First-principles data

We ran HSE06 ΔSCF on r²SCAN+rVV10 geometries on an O atom (in C2H3O2; bonded to C; accepting 2 H bonds from O) of the adsorbed product of the step OH* + AcOH → OAc* + H2O on hydroxylated anatase TiO2(001), with 4.7 terminal OH per nm² (coverage 0.78 per nm²) (remark: the real surface's full reconstruction is left out; the product may have lower forms) and found that its O 1s BE (vs. E_vac of the adsorbate-free surface, one-point calibration to experiment) is 537.33 eV and its binding energy offset of the oxygen 1s photoemission peak from the substrate's own peak is 1.57 eV.
When the reaction AlH(Cp)* → AlH* + (Cp)* on Al-terminated D023-ZrAl3(110) is calculated with RPBE//rev-vdW-DF2 (remark: this method puts whole depositions too far uphill), the reaction energy at infinite separation of the adsorbed species is 0.18 eV.
We ran r²SCAN on r²SCAN+rVV10 geometries on a surface O atom (bonded to H and Zr, and to Hf of the adsorbate; 0.1 Å below the adsorbate-free surface's top heavy atom; one of 2 alike) beside the adsorbed product of the step O-H* + Hf(NEtMe)4 → O-Hf(NEtMe)3* + HNEtMe on hydroxylated (-111) facet of m-ZrO2 bearing 2.3 terminal and 2.3 bridging OH groups plus 2.3 adsorbed H2O per nm² (adsorbed at a surface density of 0.75 × 10¹⁴ per cm²) (remark: the product may have lower forms) and found that its Q_Bader of O (ground state) is -1.33 e, its net Bader charge of the core-ionized oxygen atom, core-hole charge included is -0.83 e and its max–min spread in initial-state O 1s chemical shifts among like atoms is 0.33 eV.
We ran rev-vdW-DF2//r²SCAN+rVV10 on PH3 on GaN(0001) carrying Cl at a 3:4 ratio to the top Ga atoms (coverage 0.95 per nm², reacted: its P on 1 Ga, Cl came loose from the slab, and in the surface 6 Ga-Cl bonds opened and 2 Ga-Cl bonds formed) (remark: not checked against measurements; the slab has an unscreened polarization field; other products may be lower) and found that its energy of reactive adsorption from the gas phase, negative for exothermic adsorption is -0.37 eV.
When a Nb_Re center in rhenium (P6_3/mmc, #194) is calculated with optB86b-vdW on r²SCAN geometries (remark: not checked against measurements), the heat of solution of Nb from bulk niobium is 0.58 eV.
When the reaction Zn(C2H5)2* → Zn(C2H5)* + C2H5* on Mo(110) precovered with 10.7 F per nm² (1.12 nm² cell) is calculated with harmonic transition-state theory on optB88-vdW//rev-vdW-DF2 (remark: the same calculation in rev-vdW-DF2 missed its lab check on clean surfaces' barriers; the layer rearranges into a higher form than its reference, and a lower one may exist; an adsorbed state may be short-lived; the layer has a lower arrangement that the search missed; no saddle, as the path falls straight to the products; may be too fast, as any rise to the separated fragments isn't counted), the log10 of the forward rate constant in s⁻¹ at 200 °C is 10.1, the log10 of the forward rate constant in s⁻¹ at 300 °C is 10.5 and the log10 of the forward rate constant in s⁻¹ at 400 °C is 10.7.
When an O atom (bonded to 3 In; 3.13 Å from the defect) at an O vacancy with one H 3.3 Å away (charge -1; as H on metal; the missing O was bonded to 2 Ga and 1 Zn; the metals nearest to the vacant site are Ga at 1.6 Å, In at 2.0 Å, Ga at 2.2 Å, Zn at 3.3 Å and In at 3.7 Å) in amorphous In-Ga-Zn oxide (In:Ga:Zn = 10:1:1) is calculated with r2SCAN (remark: such values missed their lab check; a learned potential made the glass; it may ionize in a larger cell; metals trap two of the electrons, and in HSE06 such forms are almost never as stable as charge +1; includes a lasting rearrangement of the glass), the C_Q(¹⁷O) is 5.19 MHz and the quadrupolar asymmetry is 0.12.
We ran r²SCAN+rVV10 on one adsorbed Sb atom on an Pt(100) substrate and found that its nearest Pt neighbor distance at the minimum-energy binding site is 2.62 angstrom, its Δz from the clean surface's topmost atom, at the most stable binding site is 1.76 angstrom, its Bader charge in the most favourable adsorption site is 0.78 e and its abs(m_s) of the adatom from Hirshfeld partitioning, lowest-energy adsorption site is 0.00 μ_B.
When a Zn atom (bonded to 4 O at 1.84 to 2.09 Å) in amorphous gallium-zinc oxide (2:1 Ga:Zn) (quenched sample no. 6, free of defects) is calculated with r²SCAN with semicore states (remark: such values missed their lab check; a learned potential made the glass; the sign means little, as η is near 1), the ⁶⁷Zn C_Q is 29.7 MHz.
When interstitial H near the interface of SiO2 on Si(001) (model 2) (3.9 Å into the amorphous SiO2 from interface 1, bonded to 1 H at charge +1, bonded to 1 H at charge -1) is calculated with TASK (remark: one site in one model; shallow levels aren't counted; its rebonding leaves an atom further out short of a bond; the defect moves or rebonds away from this site), the equilibrium charge state at E_F = E_VBM of Si is 0.00 e and the q at E_F = E_CBM of Si is -1 e.
We ran PBE0-D3(BJ)/SMD//B3LYP-D4 on the aqueous cleavage of the Y-O bond of YCl2(H2O)-OY(OH)2(H2O) (a cluster model of Y2O3) by H3PO4 (3 further explicit waters, etchant at 1 mol/L, a path on which the metal first binds the new group) (remark: this method missed its lab check; includes the metal's uptake of water; the metal may hold too few waters; forms with a further bridge, which can be much lower, were left out) and found that its Gibbs free energy of the third intermediate (bond intact, new non-water ligand on the metal) relative to the separated reactants at 25 °C is -134.1 kJ/mol and its relative Gibbs energy of TS4 (Y-O bond breaking, 25 °C, separated reactants set to zero) is -124.0 kJ/mol.
When an O atom (bonded to 3 In and 1 Ga at 1.79 to 2.59 Å) in amorphous In-Ga-Zn-O (In:Ga:Zn = 3:2:1) (quenched sample no. 4, free of defects) is calculated with LAK on r²SCAN geometries (remark: such values missed their lab check; a learned potential made the glass), the C_Q(¹⁷O) is -2.96 MHz.
We ran r2SCAN on a H_i center in Al3GaP4 (P-43m, #215) (ordered alloy) and found that its net atomic charge of H from Bader analysis, defect charge state +1 is -0.55 e and its net atomic charge of H from Bader analysis, defect charge state -1 is -0.78 e.
We ran PBE0-D3(BJ)//ωB97X-D3(BJ) on the gas-phase protolysis Pt(CH3)CpCl2 + HCl → PtCpCl3 + CH4 (remark: the same calculation in ωB97M-V missed its lab check on activation energies) and found that its activation enthalpy ΔH‡ at 298 K for the singlet pathway from isolated reactants is 155.5 kJ/mol.
We ran LDA on t-phase Hf0.5Zr0.5O2 (space group P42/nmc) with 9.38 cation% Sc and 9.38 cation% V (fully relaxed Hf13Zr13Sc3V3O64 supercell, one special quasi-random structure) (remark: not checked against measurements) and found that its shortest cell edge in the pseudocubic setting is 4.986 angstrom, its middle pseudocubic lattice parameter is 5.032 angstrom and its longest edge of the pseudocubic cell is 5.117 angstrom.
We ran DD-PBE0 + transition-state theory with r²SCAN prefactors on V_O in a-Ga-Zn-O (Ga:Zn = 1:2) (averaged over sites) (remark: a learned potential made the glass; not checked against measurements) and found that its log10 of the vacancy jump rate in Hz at 100 °C, lowest-barrier jump, charge state +2 is 2.2, its log10 of the vacancy jump rate in Hz at 250 °C, lowest-barrier jump, charge state +2 is 5.3 and its log10 of the vacancy jump rate in Hz at 400 °C, lowest-barrier jump, charge state +2 is 7.0.